First-principles data

crystal	space group	case	theory	remark	ΔEf [eV/atom]
orthorhombic Sc₂BiSbO₈	Cmmm	-	LDA	doubtful: it includes the strain energy of another functional's geometry	-2.5
orthorhombic CoIrAl₂O₈	Immm	-	OFR2	doubtful	-1.8
tetragonal Sr₅AgZn₄	P4/mmm	-	PBEsol	-	-0.2
trigonal Li₂TeF₆	P312	-	r2SCAN	-	-2.6
monoclinic Hg₈S₆TeSe	Pm	-	PBEsol	-	-0.2
LiSr4Nb3O12	Im-3m	-	PBEsol	-	-2.9
monoclinic K₃Na₃BiSb	Cm	-	PET-OMat-S (machine-learned potential)	-	-0.4
monoclinic NbCo₂Te₃	P2₁/m	-	rVV10	-	-0.2
tetragonal YAuO	P4/nmm	-	PBEsol	-	-2.3
tetragonal Ca₅Ga	P4/mmm	-	HSE06	doubtful: it includes the strain energy of another functional's geometry	-0.1
orthorhombic BeCd₂O₃	Cmc2₁	-	HSE06	-	-1.6
tetragonal FeAlGe	P4₂/mmc	-	TM	doubtful: it includes the strain energy of another functional's geometry	-0.2
ZrV2N4	Cmcm	-	PBEsol	-	-1.2
orthorhombic Ir₈Cu₂Al₅Ga	Amm2	-	PET-OMAD-S (machine-learned potential)	-	-0.6
monoclinic SrCo₃Rh₂P₂	Cm	-	PET-OMat-S (machine-learned potential)	-	-0.5
monoclinic Hf₂NbTe₆	C2/m	2D form, layer number N = 1	rVV10	-	-0.5
Sc4Rh3Cu	P4/mmm	-	BEEF-vdW	doubtful: it includes the strain energy of another functional's geometry	-0.8
monoclinic Cd₂Hg₂ZnSe₅	Cm	-	HSE06	-	-0.6
Pb12S10TeSe	C2/m	-	PBEsol	-	-0.5
rhombohedral Zr₃NbRu	R3m	-	PBEsol	-	-0.2
orthorhombic ordered MnAl₂.₅Ga₀.₅	Cmmm	-	SevenNet-0 (machine-learned potential)	-	-0.2
monoclinic In₂Al₂BAs₄P	Cm	-	PBEsol	-	-0.1
hexagonal SrPdSb	P6₃/mmc	-	PBEsol	-	-0.9
hexagonal Ti₃Nb₃GeSi₂	P6̄2m	-	r2SCAN+D3(BJ)	-	-0.7